Calculated properties

| Formula | Symmetry | Case | measured | Method | Calculated bandgap [eV] |
|---|---|---|---|---|---|
| ZnBe3S3Te | No. 6 | - | - | LDA | 1.1 |
| AuPO2 | No. 6 | - | - | HSE06+D3(BJ) | 0.9 |
| Hg3TeSe2 | Cmc21 | -2% uniaxial strain along [001] | - | r2SCAN | 0.0 |
| Nb2Ca2O7 | No. 12 | +2% biaxial strain in the (001) plane | unstrained Nb2Ca2O7 (phase not stated): band gap 4.3 eV (powder) | HSE06 | 5.6 |
| MnP-type PdSi | - | at 4.5 GPa | PdSi (B31, Pnma) at ambient pressure: band gap 0 eV (a metal, no gap) | HSE06 | 0.0 |
| TiHfGe2O8 | No. 44 | +1.5% biaxial strain in the (001) plane | - | HSE12s | 3.8 |
| Sn2Hg2Ag4SeS3Te4 | No. 8 | at 2 GPa | - | HSE06 | 0.8 |
| Mo2InCsO8 | No. 164 | +2.4% uniaxial strain along [11-20] | - | HSE06 | 5.8 |
| MoSeTe | No. 6 | - | - | revTPSS | 0.0 |
| Zn5Hg2S7 | No. 119 | -2% biaxial strain in the (001) plane | - | DD-PBE0 | 1.7 |
| S | No. 136 | at 4 GPa | S (Fddd) at ambient pressure: band gap 2.5 eV | r²SCAN+D3(BJ) | 0.0 |
| Al3GaSbPAs2 | No. 38 | - | - | r²SCAN+D3(BJ) | 1.0 |
| Ga6Al2Se5S3 | P3m1 | at 2 GPa | - | HSE06+D3 | 1.6 |
| NiRuCoSi6 | No. 156 | - | - | HSE12s | 0.0 |
| GaIr2B2 | No. 139 | - | - | MN12-SX | 0.0 |
| PtLa4O8 | No. 65 | on the lattice of La4NiO8 | - | PBE0 | 3.7 |
| BaLaNSe | Pca21 | - | - | CAM-B3LYP | 5.0 |
| RuCrP | No. 62 | +1.6% biaxial strain in the (001) plane | - | PBEsol | 0.2 |
| ZrSnS2Te2 | P-3m1 | - | - | vdW-DF2 | 0.0 |
| NbCs3O4 | No. 44 | +1.5% biaxial strain in the (001) plane | - | HSE06 | 4.7 |
| W8SiC3 | R-3m | - | - | r2SCAN | 0.0 |
| Al4Rh2Mn | No. 123 | on the lattice of MnRh2Cd4 | - | r2SCAN | 0.0 |
| InCuI4 | No. 12 | - | - | r²SCAN+D3(BJ) | 0.3 |
| TiSeO5 | No. 15 | on the lattice of MnSeO5 | - | HSE06 | 3.7 |